Simulation summary

Cu11Sr [I4_1/amd] was studied in r2SCAN, where its real part of the dielectric function at 633 nm equals -9.7 and its imaginary part of the dielectric constant at a wavelength of 633 nm equals 9.7.
SnRh6Tc [P4/mmm] was studied in r2SCAN, where its real part of the dielectric function at 633 nm equals -22 and its imaginary part of the dielectric constant at a wavelength of 633 nm equals 46.
Within r2SCAN, La2Pd6Sb [C2/m] is found to have a real part of the dielectric function at 633 nm of 1.3 and an imaginary part of the dielectric constant at a wavelength of 633 nm of 16.
Zr2BS [P6_3/mmc] was studied in r2SCAN, where its real part of the dielectric function at 633 nm equals 4.6 and its imaginary part of the dielectric constant at a wavelength of 633 nm equals 14.
SnGa2Au2La [P-3m1] was studied in r2SCAN, where its real part of the dielectric function at 633 nm equals -11 and its imaginary part of the dielectric constant at a wavelength of 633 nm equals 23.
FeMnB2 [Pmn2_1] was studied in r2SCAN, where its real part of the dielectric function at 633 nm equals -1.7 and its imaginary part of the dielectric constant at a wavelength of 633 nm equals 23.
NiTeS2 [R-3m] was studied in r2SCAN, where its real part of the dielectric function at 633 nm equals -4.1 and its imaginary part of the dielectric constant at a wavelength of 633 nm equals 14.
Zn7Au3 [C2/m] was studied in r2SCAN, where its real part of the dielectric function at 633 nm equals -25 and its imaginary part of the dielectric constant at a wavelength of 633 nm equals 18.
Within r2SCAN, Re2N [P63/mmc] is found to have a real part of the dielectric function at 633 nm of 9.2 and an imaginary part of the dielectric constant at a wavelength of 633 nm of 24.
ordered Sr0.5Ca0.5Ga2 [Immm] was studied in r2SCAN, where its real part of the dielectric function at 633 nm equals -0.31 and its imaginary part of the dielectric constant at a wavelength of 633 nm equals 20.
Within r2SCAN+rVV10, BiSbTe2 [P3m1] is found to have a real part of the dielectric function at 633 nm of 23 and an imaginary part of the dielectric constant at a wavelength of 633 nm of 47.
Mo4Ti [R-3m] was studied in r2SCAN, where its real part of the dielectric function at 633 nm equals -1.3 and its imaginary part of the dielectric constant at a wavelength of 633 nm equals 30.